Computed values

TiSeTe [P-6m2, No. 187], (0001) plane strained biaxially by +3%, remaining dimensions unchanged; rev-vdW-DF2; density of states within about 0.2 eV of the Fermi energy 0.591 states/eV per atom; energy relative to the unstrained structure 13.88 meV atom⁻¹; mean biaxial stress (tension positive) 3.090 GPa
ZrPtSe3Te, 2D sheet; DFT (LDA); density of states within about 0.2 eV of the Fermi energy 0.266 states/eV per atom